DFT results

* HCHO* dissociation to CH2* + O* on PF3/Ru(0001) with 2.9 PF3 species/nm², cell cross-section 1.02 nm^2: rev-vdW-DF2 (remark: this method missed its lab check on clean surfaces' barriers) activation barrier from the adsorbed reactant 0.87 eV, reverse activation barrier from the separately adsorbed products 1.92 eV, energy of the transition state less that on the clean surface, both relative to the gas 0.00 eV
* the reaction Al(C2H5)2Cl* → Al(C2H5)Cl* + C2H5* on Al/Ru-terminated RuAl(110): optB88-vdW//rev-vdW-DF2 (remark: the same calculation in rev-vdW-DF2 missed its lab check) activation barrier from the adsorbed reactant 0.18 eV, energy of the transition state relative to the gas-phase reactant -2.11 eV
* Al(N(CH3)2)F* decomposition to Al(N(CH3)2)* + F* on the aluminum-terminated (100) surface of NiAl: RPBE//rev-vdW-DF2 activation barrier from the adsorbed reactant 0.72 eV
* reaction Rh(EtCp)(cod)* → Rh(cyclo[C(CHCH3)CHCHCHCH])(cod)* + H* on Rh(111) precovered with 7.6 O per nm², 1.57 nm² cell, cod: 1,5-cyclooctadiene: optB88-vdW//rev-vdW-DF2 (remark: the same calculation in rev-vdW-DF2 missed its lab check on clean surfaces' barriers; includes a transfer of charge that depends on the cell, and is probably overstated; the layer has a lower arrangement that the search missed; the layer rearranges into a higher form than its reference, and a lower one may exist; the search may have missed a lower arrangement of the layer) activation barrier from the adsorbed reactant 1.13 eV
* reaction TiCpCl3* → Ti(cyclo[CCHCHCHCH])Cl3* + H* on Al-terminated γ-TiAl(110) precovered with 3.7 CH3CH(CH2)CH3 per nm², cell cross-section 1.37 nm^2: rev-vdW-DF2 (remark: this method missed its lab check on clean surfaces' barriers; the surface itself rearranges; the layer rearranges into a higher form than its reference, and a lower one may exist; may include a further rebuilding of the surface) activation barrier from the adsorbed reactant 1.82 eV, energy of the transition state relative to the gas-phase reactant 1.31 eV
* CH2C(CH2)N(ads) → CH2C(CH)N(ads) + H(ads) on Al/Cu-terminated η2-CuAl(001) in the b < c < a axis setting: RPBE//rev-vdW-DF2 activation barrier from the adsorbed reactant 2.12 eV
* N2O* dissociation into NO* + N* on the Ir(111) surface at an acac coverage of 3.1 nm⁻², 1.61 nm² cell, acac: acetylacetonate: RPBE//rev-vdW-DF2 (remark: an adsorbed state may be short-lived; the layer has a lower arrangement that the search missed; the barrier may be far too high, as the path may not begin at the reactant's lowest pose; the search may have missed a lower arrangement of the layer; the reactant is unbound in this method, so this means little) activation barrier from the adsorbed reactant 0.70 eV
* reaction Ti(C6H6)2* → Ti(cyclo[CCHCHCHCHCH])(C6H6)* + H* on Si-terminated C54-TiSi2(111) precovered with 5.5 I per nm², cell cross-section 1.82 nm^2: optB88-vdW//rev-vdW-DF2 (remark: the same calculation in rev-vdW-DF2 missed its lab check on clean surfaces' barriers; the barrier may be too low, as DFT didn't follow the whole path) activation barrier from the adsorbed reactant 0.93 eV
* reaction Al(CH3CH(CH2)CH3)3* → Al(CH3CH(CH2)CH3)2* + CH3CH(CH2)CH3* on Al/Sc-terminated Al3Sc(111) precovered with 2.0 Me-amd per nm², 2.03 nm² cell, Me-amd: N,N'-dimethylacetamidinate: r²SCAN+rVV10//rev-vdW-DF2 (remark: the same calculation in rev-vdW-DF2 missed its lab check on clean surfaces' barriers; the layer rearranges into a higher form than its reference, and a lower one may exist) activation barrier from the adsorbed reactant 0.48 eV, energy of the transition state relative to the gas-phase reactant -0.18 eV, energy of the transition state less that on the clean surface, both relative to the gas 1.17 eV
* decomposition of Al(CH3)2Cl* to Al(CH3)Cl* + CH3* on the (110) face of RhAl terminated by both aluminum and rhodium and carrying 15.8 Al adatoms per square nanometer, cell cross-section 1.01 nm^2: rev-vdW-DF2 (remark: this method missed its lab check on clean surfaces' barriers; the surface itself rearranges) activation barrier from the adsorbed reactant 0.02 eV, energy of the transition state relative to the gas-phase reactant -1.29 eV, energy of the transition state less that on the clean surface, both relative to the gas 0.32 eV
* surface step SiH2Cl2* → SiHCl2* + H* on the Ni termination of δ-Ni2Si(100) (cell axes b < a < c) covered beforehand with 2.9 PF3 per nm², cell cross-section 1.05 nm^2: rev-vdW-DF2 (remark: this method missed its lab check on clean surfaces' barriers; the layer rearranges into a higher form than its reference, and a lower one may exist; it may split as it lands) activation barrier from the adsorbed reactant 0.04 eV
* reaction Cu(hfac)(cod)* → Cu(CF3C(O)CC(CF3)O)(cod)* + H* on Al-terminated θ-CuAl2(001) precovered with 1.6 hfac per nm², 1.83 nm² cell, cod: 1,5-cyclooctadiene, hfac: hexafluoroacetylacetonate: RPBE//rev-vdW-DF2 (remark: the surface itself rearranges; the layer rearranges into a higher form than its reference, and a lower one may exist; an adsorbed state may be short-lived; it may split as it lands; the reactant is unbound in this method, so this means little) activation barrier from the adsorbed reactant 2.38 eV
* reaction NiCp(NO)* → Ni(cyclo[CCHCHCHCH])(NO)* + H* on Si-terminated NiSi2(111) precovered with 15.6 Ni per nm², cell cross-section 1.15 nm^2: rev-vdW-DF2 (remark: this method missed its lab check on clean surfaces' barriers) activation barrier from the adsorbed reactant 0.71 eV, energy of the transition state relative to the gas-phase reactant -1.88 eV
* CH3NHC(a) → CH2NHC(a) + H(a) on CoSi2(110)-Co/Si: RPBE//rev-vdW-DF2 activation barrier from the adsorbed reactant 1.48 eV
* fragmentation of adsorbed COOH into CO and OH adspecies on Al-terminated Ni2Al3(10-11): r²SCAN+rVV10//rev-vdW-DF2 (remark: the same calculation in rev-vdW-DF2 missed its lab check) activation barrier from the adsorbed reactant 0.63 eV
* elementary step IrCl(CO)3* → Ir(CO)3* + Cl* on IrAl(110) (Al/Ir termination, Ir precoverage 15.6 nm⁻²), cell cross-section 1.02 nm^2: RPBE//rev-vdW-DF2 (remark: it may split as it lands) activation barrier from the adsorbed reactant 0.12 eV
* reaction MoO2(acac)2* → MoO2(CH3C(O)CHC(CH2)O)(acac)* + H* on Mo(321) precovered with 5.4 Si per nm², 1.67 nm² cell, acac: acetylacetonate: RPBE//rev-vdW-DF2 activation barrier from the adsorbed reactant 1.02 eV, energy of the transition state relative to the gas-phase reactant -0.22 eV
* reaction SiF* → F* + Si* on Si-terminated tetragonal WSi2(112) precovered with 4.8 Cl per nm², cell cross-section 1.24 nm^2: RPBE//rev-vdW-DF2 activation barrier from the adsorbed reactant 1.57 eV, energy of the transition state less that on the clean surface, both relative to the gas 0.86 eV
* the reaction SiH2Br* → SiHBr* + H* on Sc/Si-terminated ScSi(010) (axes c < a < b): r²SCAN+rVV10//rev-vdW-DF2 (remark: the same calculation in rev-vdW-DF2 missed its lab check; a bond is so stretched that an adsorbate may be little more than its pieces; the saddle has no imaginary mode on a rigid slab; the top lies below the separated reactants or products) activation barrier from the adsorbed reactant 0.64 eV
* AlH2(acac)* to AlH(acac)* + H* conversion on the (0001) surface of cobalt, acac: acetylacetonate: rev-vdW-DF2 (remark: this method missed its lab check) activation barrier from the adsorbed reactant 0.02 eV, energy of the transition state relative to the gas-phase reactant -1.91 eV
* OH* → H* + O* bond scission on Si-terminated Mo3Si (110) pre-covered with 17.7 Si nm⁻², cell cross-section 1.35 nm^2: RPBE//rev-vdW-DF2 (remark: the search may have missed a lower arrangement of the layer; the barrier may be too low, as DFT didn't follow the whole path) activation barrier from the adsorbed reactant 0.92 eV, energy of the transition state less that on the clean surface, both relative to the gas -0.62 eV
* cyclo[C(CH2CH3)(SiCl3)CHCHCHCH]* → cyclo[C(CH2CH3)(SiCl2)CHCHCHCH]* + Cl* on the Ni/Si-terminated NiSi(010) surface (axes b < a < c): rev-vdW-DF2 (remark: this method missed its lab check) activation barrier from the adsorbed reactant 1.36 eV, energy of the transition state relative to the gas-phase reactant -0.77 eV
* the reaction Zn(C2H5)2* → Zn(C2H5)* + C2H5* on Pt(111): r²SCAN+rVV10//rev-vdW-DF2 (remark: the same calculation in rev-vdW-DF2 missed its lab check; it probably has a faster way to split; the saddle is mainly another motion than the bond's breaking) activation barrier from the adsorbed reactant 0.01 eV, energy of the transition state relative to the gas-phase reactant -1.93 eV
* Si3H8* → SiH3SiHSiH3* + H* on CsCl-type RuSi(110), Ru/Si termination, 3.1 PF3 per nm² precoverage, cell cross-section 0.97 nm^2: optB88-vdW//rev-vdW-DF2 (remark: the same calculation in rev-vdW-DF2 missed its lab check on clean surfaces' barriers; an adsorbate has partly split; it may split as it lands) activation barrier from the adsorbed reactant 0.73 eV
* reaction Al(MeCp)I2* → Al(MeCp)I* + I* on Al-terminated D023-ZrAl3(110): RPBE//rev-vdW-DF2 activation barrier from the adsorbed reactant 0.08 eV, energy of the transition state relative to the gas-phase reactant -0.92 eV
* the reaction Si3H8* → SiH3SiH2* + SiH3* on Si-terminated NbSi2(10-12) precovered with 9.1 Cl per nm², 1.53 nm² cell: optB88-vdW//rev-vdW-DF2 (remark: the same calculation in rev-vdW-DF2 missed its lab check on clean surfaces' barriers; the surface itself rearranges; an adsorbed state may be short-lived; it may split as it lands; the layer has a lower arrangement that the search missed; the layer rearranges into a higher form than its reference, and a lower one may exist; the search may have missed a lower arrangement of the layer; may include a further rebuilding of the surface; getting through the layer probably has a higher barrier; only an estimate, as no saddle converged) activation barrier from the adsorbed reactant 1.93 eV
* SiBrN(CH3)2* → SiN(CH3)2* + Br* elementary reaction on Si-terminated ZrSi2 ((021) facet, axes c < a < b): rev-vdW-DF2 (remark: this method missed its lab check; the barrier may be too low, as DFT didn't follow the whole path) activation barrier from the adsorbed reactant 0.12 eV
* reaction SiH3CH3* → CH3* + SiH3* on Si-terminated MnP-type RhSi(011) (axes b < a < c) precovered with 8.8 CH3 per nm², cell cross-section 1.58 nm^2: r²SCAN+rVV10//rev-vdW-DF2 (remark: the same calculation in rev-vdW-DF2 missed its lab check on clean surfaces' barriers; the layer rearranges into a lower form than its reference; the layer has a lower arrangement that the search missed; counts from the reactant's rearranged layer; the top may be too high, as its layer is in a higher form than the reactant's; the search may have missed a lower arrangement of the layer; only an estimate, as no saddle converged) activation barrier from the adsorbed reactant 3.54 eV
* H elimination from adsorbed Si3H8 to adsorbed SiH3SiHSiH3 on Si-terminated PtSi(011) (lattice axes b < a < c) carrying 5.1 F/nm², cell cross-section 1.58 nm^2: rev-vdW-DF2 (remark: this method missed its lab check on clean surfaces' barriers; it may split as it lands) activation barrier from the adsorbed reactant 0.36 eV
* the reaction SiHF* → SiH* + F* on Si-terminated HfSi(210) (axes b < c < a): RPBE//rev-vdW-DF2 activation barrier from the adsorbed reactant 0.11 eV
* the reaction SiHBr3* → SiHBr2* + Br* on Si-terminated Mo5Si3(110): RPBE//rev-vdW-DF2 (remark: the reactant is unbound in this method, so this means little) activation barrier from the adsorbed reactant 0.43 eV
* decomposition of SiH3CH3* to CH3* + SiH3* on Cp-covered Co/Si-terminated CoSi(100) at 1.9 Cp/nm², cell cross-section 1.56 nm^2: r²SCAN+rVV10//rev-vdW-DF2 (remark: the same calculation in rev-vdW-DF2 missed its lab check on clean surfaces' barriers; it may split as it lands; the slab's lower magnetic state isn't used) activation barrier from the adsorbed reactant 1.13 eV